{"compound": "La3PtTe2", "space_group": "#139", "method": "HSE06", "remark": "doubtful: it includes the strain energy of another functional's geometry", "formation energy per atom [eV/atom]": -1.59}
{"compound": "NaBC", "space_group": "#194", "method": "LDA", "remark": "doubtful: it includes the strain energy of another functional's geometry", "formation energy per atom [eV/atom]": -0.07}
{"compound": "EuPtGe", "space_group": "#198", "method": "PBEsol", "formation energy per atom [eV/atom]": -0.94}
{"compound": "W4C3Si", "space_group": "#194", "method": "r2SCAN+SOC", "formation energy per atom [eV/atom]": 0.24}
{"compound": "La2S2Po", "space_group": "P-3m1", "method": "revTPSS", "remark": "doubtful: it includes the strain energy of another functional's geometry", "formation energy per atom [eV/atom]": -1.98}
{"compound": "BaCaCoWO6", "space_group": "#216", "method": "WC", "formation energy per atom [eV/atom]": -2.31}
{"compound": "In5Ga2AsSb6", "space_group": "#8", "method": "PET-OMat-S (machine-learned potential)", "formation energy per atom [eV/atom]": -0.12}
{"compound": "Co2Cu2Al", "space_group": "#139", "method": "HSE06", "remark": "doubtful: it includes the strain energy of another functional's geometry", "formation energy per atom [eV/atom]": -0.01}
{"compound": "Mo2TaNb3Al2C6", "space_group": "Pm", "method": "r²SCAN", "formation energy per atom [eV/atom]": -0.29}
{"compound": "Mg5AgIn4", "space_group": "P4/mmm", "method": "r2SCAN+SOC", "formation energy per atom [eV/atom]": -0.15}
{"compound": "Au8In2SnPbSb4", "space_group": "Cmmm", "method": "r²SCAN", "formation energy per atom [eV/atom]": -0.09}
{"compound": "TbIr2B2", "space_group": "#70", "method": "r²SCAN", "formation energy per atom [eV/atom]": -0.84}